OFR2 gives calcium at the chromium position in L12 Pt3Cr (substitution level 1/8) an electronic density of states near the Fermi level (within about 0.4 eV) of 1.127 states/eV per atom, a spin polarization P close to the Fermi level of 48.11 % and a largest atomic spin magnetic moment of 2.954 μ_B.

DFT-r2SCAN predicts that Ge3Te4 (C2/m) has a smallest interatomic separation of 2.817 angstrom.

DFT-HSE06 predicts that a TlKSe3(110) slab (Cmc2_1) (6.0 Å thick layer) has an electron affinity (EA) of 2.35 eV.

WC predicts that a neutral vacancy on the platinum sublattice (site 2 of 3) in SnPt5 (Cmmm) (36-atom supercell, Sn-rich conditions) (remark: doubtful: it includes the strain energy of another functional's geometry) has an energy of formation of 0.93 eV.

DFT-HSE06 gives a neutral Ar interstitial in K2Cd3SnP4 (P1) (30-atom cell) a calculated widest band gap in the vicinity of the Fermi level of 0.204 eV and a calculated E_LUMO − E_HOMO of 0.204 eV.

DFT-PBEsol predicts that a Pd5Te(110) slab (C2/m) (9.2 Å thick layer) has a surface energy of 1.23 J/m2.

DFT-r2SCAN gives the (100) surface of Au8In (C2/m) (8.6 Å film) a surface energy of 0.96 J/m2.

HSEsol predicts that an Al3PdY3Si2(10-10) slab (P-62m) (17.8 Å thick layer) has an electronic density of states near the Fermi level (within about 0.2 eV) of 0.282 states/eV per atom.

DFT-HSE06 gives a neutral vacancy on the oxygen sublattice (site 2 of 3) in OsSr3O6 (P-1) (pure-element reservoirs, 30-atom supercell) (remark: doubtful: it includes the strain energy of another functional's geometry) an energy of formation of 2.28 eV.

DFT-PBEsol gives Ir substituting for Rh in Sc4RhCo2Zn (R-3m) (1 in 4) an electronic density of states near the Fermi level (within about 0.4 eV) of 0.576 states/eV per atom, a net spin magnetic moment per cell of 0.000 μ_B and a largest atomic spin magnetic moment of 0.000 μ_B.

DFT (LDA) predicts that a (110) slab of Al5IrFe4 (approximately 8 Å thick) has a calculated E_gap of 0.00 eV.

r²SCAN+rVV10 gives neutral lead on the tellurium site (site 3 of 4) in SnPb5S2Te4 (Pm) (24 atoms/cell) (remark: doubtful: the moment doesn't fit the electron count, so bands are partly filled on this k-mesh) a net spin magnetic moment per cell of 1.852 μ_B and a largest atomic spin magnetic moment of 0.482 μ_B.

r²SCAN+rVV10 predicts that antimony at the tellurium position (site 6 of 6) in Mo3HfSe2Te6 (P3m1) (substitution level 1/24) has an energy of substitution of 1.05 eV.

MS0 predicts that an Al3MnY3Ge2(10-10) slab (P-62m) (17.9 Å thick layer) (remark: not the ground state) has an electronic density of states near the Fermi level (within about 0.2 eV) of 0.396 states/eV per atom, a spin polarization P close to the Fermi level of -36.96 % and a largest atomic spin magnetic moment of 3.042 μ_B.

DFT-HSE06 predicts that In substituting for Y in LaYSeS (R3m) (1 in 7) has an energy of substitution of 3.35 eV.

DFT-r2SCAN predicts that copper at the cobalt position in AlCoMn2 (F-43m) (12.5% Cu substitution) has a lattice parameter along the a axis of 5.944 angstrom, a mean distance between the dopant and its 8 nearest neighbours of 2.615 angstrom and a change in average atomic volume of 1.938 %.

HSEsol predicts that ZnMg3Cd4O8 (P1) (remark: doubtful: it includes the strain energy of another functional's geometry) has a mixing energy relative to CdZnO2 and CdMgO2 in the Cm structure of -1.261 meV/atom.

SevenNet-l3i5 (machine-learned potential) predicts that PbCdBaSrTe4 (P-1) (remark: doubtful: the cell and its end members may not have kept one structure) has a mixing energy relative to SrBa2PbTe4 and SrCd2PbTe4 in the P2/m structure of 38.09 meV/atom.

DFT-PBEsol gives a Cs2GeCl4Br2(101) slab (I4/mmm) (11.9 Å thick layer) a surface energy of 0.07 J/m2.

PBEsol+DMFT gives a neutral vacancy on the molybdenum sublattice (next to 6 S) in VMoS3Se (P3m1) (36 atoms/cell) a largest local d moment surviving at long times in the paramagnet of 0.507 μ_B and a largest instantaneous d-shell moment m_inst of 1.832 μ_B.

WC predicts that Zn2NiSc3 (Cmmm) has an electronic density of states near the Fermi level (within about 0.2 eV) of 0.731 states/eV per atom.

DFT-r2SCAN gives a Pb5Se2Te3(11-20) slab (R-3m) (8.9 Å thick layer) a calculated E_g (direct) of 1.317 eV.

HSE12 predicts that an isolated sheet of VMg2I6 (P-31m) (1-layer) has an electron affinity (EA) of 2.34 eV.

DFT-r2SCAN gives Co4ZrHf5Sc4 (P1) an electronic density of states near the Fermi level (within about 0.4 eV) of 1.053 states/eV per atom and a mixing energy relative to Sc2Zr3Co2 and Sc2Hf3Co2 in the C2/m structure of 1.191 meV/atom.